DFT results

- amorphous InGaZnO4, O atom (bonded to 2 In, 1 Ga and 1 Zn; 3.70 Å from the defect) at an O vacancy (charge 0; the missing O was bonded to 2 In and 1 Zn; nearest metals In at 1.8 Å, In at 1.8 Å, Zn at 2.9 Å, Zn at 3.4 Å and Ga at 3.6 Å): HSE06 on r2SCAN geometries (remark: such values missed their lab check; a learned potential made the glass) quadrupole coupling C_Q of ¹⁷O -1.39 MHz